Calculated properties

At the harmonic transition-state theory on rev-vdW-DF2 level, the step NH3* → NH2* + H* on TMM-precovered Ru(10-15) (2.2 TMM/nm²) (1.35 nm² cell, tmm: trimethylenemethane) (remark: this method missed its lab check on clean surfaces' barriers; the layer has a lower arrangement that the search missed; counts from the reactant's rearranged layer; the top may be too high, as its layer is in a higher form than the reactant's; the search may have missed a lower arrangement of the layer; any barrier to entering the layer is left out) shows a log10 of the reaction probability per collision from the gas (300 °C, if the layer doesn't block it) of -1.0.

According to harmonic transition-state theory on RPBE//rev-vdW-DF2, the surface reaction (CH3)2NNH2(ads) → CH3N(CH2)NH2(ads) + H(ads) on Ir(111) precovered with 1.9 ethylcyclopentadienyl groups per nm² (supercell area of 1.61 nm²) (remark: any barrier to entering the layer is left out; may be too fast, as any rise to the separated fragments isn't counted) has a log10 of the reaction probability per collision from the gas (300 °C, if the layer doesn't block it) of -10.9.

At the harmonic transition-state theory on r2SCAN+rVV10//rev-vdW-DF2 level, MoO2F2(ads) → MoOF2(ads) + O(ads) on Mo(110) at a F precoverage of 10.7 nm⁻² (supercell area of 1.12 nm²) (remark: the same calculation in rev-vdW-DF2 missed its lab check on clean surfaces' barriers; the layer has a lower arrangement that the search missed; the layer rearranges into a higher form than its reference, and a lower one may exist; only an estimate, as no saddle converged; may be too fast, as any rise to the separated fragments isn't counted) shows a log10 of the reaction probability per collision from the gas (300 °C, if the layer doesn't block it) of 0.0.